Computed values

We ran BEEF-vdW on a (110)-oriented Rh3Cu7 surface in C2/m, no. 12 (7.0 Å thin film) and found that its work function Φ is 4.9 eV.
We ran DFT-r2SCAN on a (010)-oriented TiMo3 surface in Cmmm, no. 65 (9.0 Å thin film) and found that its work function Φ is 4.6 eV.
We ran DFT-HSE06 on a (10-11)-oriented PdAg3 surface in P6_3/mmc, no. 194 (10.1 Å thin film) and found that its work function Φ is 4.3 eV.
We ran DFT-HSE06 on a (110)-oriented slab of Hf4C3N (~11 Å slab cut parallel to the {100} planes of the cubic parent structure) and found that its work function Φ is 3.4 eV.
We ran vdW-DF3-opt1 on a (110)-oriented MgCdSSe surface in P4/mmm, no. 123 (16.3 Å thin film) (remark: doubtful) and found that its work function Φ is 5.1 eV.
We ran PBEsol+SOC on the (100) surface of La3Mn2N5 in Immm (3.6 Å film) (remark: not the ground state) and found that its work function Φ is 1.9 eV.
We ran DFT-r2SCAN on a (100)-oriented Y3Te2Se surface in I4/mmm, no. 139 (8.4 Å thin film) and found that its work function Φ is 3.1 eV.
When a (010)-oriented Sc6NiGa5 surface in Cmmm, no. 65 (20.8 Å thin film) is calculated with DFT-PBEsol (remark: doubtful: the result may have an error that comes from the set-up or the analysis), the work function Φ is 3.9 eV.
We ran optB88-vdW on a (100)-oriented HfAg3 surface in P4/nmm, no. 129 (9.6 Å thin film) and found that its work function Φ is 3.7 eV.
When the (110) surface of Ba3Ca in P4/mmm (6.8 Å film) is calculated with optB88-vdW, the work function Φ is 2.6 eV.
We ran r2SCAN+SOC on a (10-10)-oriented SrGa5 surface in P6/mmm, no. 191 (11.8 Å thin film) and found that its work function Φ is 4.1 eV.
When a (100)-oriented slab of CrP2 (approximately 7 Å thick, with W on the outermost Cr sites) is calculated with PBEsol+SOC, the work function Φ is 4.6 eV.
When a (101)-oriented Mg4SnSb surface in P4/mmm, no. 123 (3.9 Å thin film) is calculated with DFT-PBEsol, the work function Φ is 3.0 eV.
When a (010)-oriented SrRhBi surface in P2_1/m, no. 11 (4.5 Å thin film) is calculated with optB88-vdW, the work function Φ is 2.8 eV.
We ran BLYP on a (110)-oriented slab of Co3Pt2Al (~8 Å slab cut parallel to {110} of the tetragonal parent structure, with Cu occupying the outermost Al sites) and found that its work function Φ is 4.7 eV.
We ran r2SCAN+SOC on a (110)-oriented CaLa2Zn surface in P4mm, no. 99 (5.2 Å thin film) and found that its work function Φ is 2.8 eV.